| Compound | Symmetry | Case | Theory | Remark | Result |
|---|---|---|---|---|---|
| rhombohedral C2 Hf1 N2 W3 | R-3m | with the lattice vectors of HfTi3C2N2 | DFT (PBEsol) | - | mean distance to the nearest neighbour 2.129 Å; mean distance from the W site to its 6 nearest neighbours 2.144 Å |
| HoPo | I4/mmm | +3% biaxial strain in the (001) plane, other dimensions held | DFT (PBEsol) | doubtful | mean distance to the nearest neighbour 3.182 Å; shortest distance from Ho to its first shell of neighbours 3.182 Å; longest distance from Ho to its first shell of neighbours 3.278 Å |
| orthorhombic Co3 Ge1 Ni3 Si5 | Pmm2 | under biaxial strain of -1.5% in the (001) plane, other dimensions fixed | DFT (PBEsol) | - | mean distance to the nearest neighbour 2.321 Å; shortest distance from Ge to its first shell of neighbours 2.326 Å; longest distance from Ge to its first shell of neighbours 2.821 Å |
| rhombohedral Cd5 Hg2 S4 Se3 | R3m | with the lattice vectors of Hg2Zn5S4Se3 | HSE06 hybrid DFT | - | mean distance to the nearest neighbour 2.445 Å; mean distance from the Cd site to its 4 nearest neighbours 2.461 Å |
| monoclinic Cr1 Hf2 N4 Nb1 | C2/m | with the lattice vectors of CrTi2NbN4 | DFT (PBEsol) | - | mean distance to the nearest neighbour 2.065 Å; mean distance from the Hf site to its 6 nearest neighbours 2.139 Å |
| monoclinic Mo1 Se4 Zr1 | Cm | with the lattice vectors of TiMoSe4 | r2SCAN+D3(BJ) | - | mean distance to the nearest neighbour 2.553 Å; mean distance from the Zr site to its 6 nearest neighbours 2.639 Å |
| tetragonal LiFeO2 (lithium iron(III) oxide) | I4_1/amd | UUDD spin arrangement | DFT (PBEsol) | - | mean distance to the nearest neighbour 1.947 Å |
| monoclinic Ge3 Si8 Sn9 | C2 | +2% [001] uniaxial strain, lateral dimensions fixed | r2SCAN meta-GGA | - | mean distance to the nearest neighbour 2.566 Å; shortest distance from Si to its first shell of neighbours 2.466 Å; longest distance from Si to its first shell of neighbours 2.633 Å |
| MgHf2Pt4Zn | R-3m | +2.4% uniaxial strain along [0001], other dimensions held | r2SCAN meta-GGA | - | mean distance to the nearest neighbour 2.785 Å; shortest distance from Mg to its first shell of neighbours 2.781 Å; longest distance from Mg to its first shell of neighbours 2.875 Å |
| rhombohedral Al3 Au2 In2 Sb7 | R3m | with the lattice vectors of In2Ga2Al3Sb7 | r2SCAN meta-GGA | - | mean distance to the nearest neighbour 2.692 Å; mean distance from the Au site to its 4 nearest neighbours 2.668 Å |
| trigonal Ga1 In6 Sr2 | P-3m1 | with the lattice vectors of Sr2In6Sn | r2SCAN meta-GGA | - | mean distance to the nearest neighbour 3.086 Å; mean distance from the Ga site to its 6 nearest neighbours 2.945 Å |
| triclinic C18H12N4 | P-1 | under biaxial strain of +3% in the (001) plane, other dimensions fixed | HSE06+D3 | - | mean distance to the nearest neighbour 1.141 Å; shortest distance from H to its first shell of neighbours 1.083 Å; longest distance from H to its first shell of neighbours 1.095 Å |
| tetragonal Au4 Co1 Zr5 | P4/mmm | with the lattice vectors of Zr5Rh4Co | DFT (PBEsol) | - | mean distance to the nearest neighbour 2.779 Å; mean distance from the Au site to its first shell of neighbours 2.939 Å |
| trigonal Bi2O3 (bismuth trioxide) | P31c | under biaxial strain of -3.6% in the (0001) plane, other dimensions fixed | DFT (PBEsol) | - | mean distance to the nearest neighbour 2.173 Å; shortest distance from Bi to its first shell of neighbours 2.169 Å; longest distance from Bi to its first shell of neighbours 2.536 Å |
| tetragonal Mn2 P2 Ta1 | I4/mmm | with the lattice vectors of ZrMn2P2 | DFT (PBEsol) | - | mean distance to the nearest neighbour 2.339 Å; mean distance from the Ta site to its 16 nearest neighbours 2.924 Å |
| tetragonal Li1 Na2 S4 Sb1 | I-4 | with the lattice vectors of Na2LiSbSe4 | DFT (PBEsol) | - | mean distance to the nearest neighbour 2.569 Å; mean distance from the S site to its 2 nearest neighbours 2.467 Å |
| cubic Ag1 Ti1 | Pm-3m | with the lattice vectors of TiRu | DFT (PBEsol) | - | mean distance to the nearest neighbour 2.638 Å; mean distance from the Ag site to its 8 nearest neighbours 2.638 Å |
| GeS2 | P42/nmc | +3% uniaxial strain along [001], other dimensions held | HSE06+D3 | - | mean distance to the nearest neighbour 2.230 Å; shortest distance from S to its first shell of neighbours 2.230 Å; longest distance from S to its first shell of neighbours 2.230 Å |
| Rh5Ni3 | Cmmm | on the lattice of Cu5Ni3 | r2SCAN meta-GGA | - | mean distance to the nearest neighbour 2.474 Å; mean distance from the Rh site to its 12 nearest neighbours 2.501 Å |
| tetragonal Cu1 La1 O1 Te1 | P4/nmm | with the lattice vectors of CuInOTe | r2SCAN meta-GGA | - | mean distance to the nearest neighbour 2.458 Å; mean distance from the La site to its 4 nearest neighbours 2.333 Å |
| hexagonal Al1 C3 Cr2 Zr2 | P6_3/mmc | with the lattice vectors of Ti2Cr2AlC3 | DFT (PBEsol) | - | mean distance to the nearest neighbour 2.102 Å; mean distance from the Zr site to its 6 nearest neighbours 2.214 Å |
| tetragonal Lu4 S2 Si1 Sn1 | I-4m2 | with the lattice vectors of Y4SnSiS2 | DFT (PBEsol) | - | mean distance to the nearest neighbour 2.807 Å; mean distance from the Lu site to its 6 nearest neighbours 2.867 Å |
| trigonal Br6 Hf1 V1 | P-31m | up-up-down magnetic order | rev-vdW-DF2 | - | mean distance to the nearest neighbour 2.609 Å |
| monoclinic Ca1 O4 | C2/c | with the lattice vectors of BaO4 | r2SCAN meta-GGA | - | mean distance to the nearest neighbour 1.571 Å; mean distance from the Ca site to its 14 nearest neighbours 2.943 Å |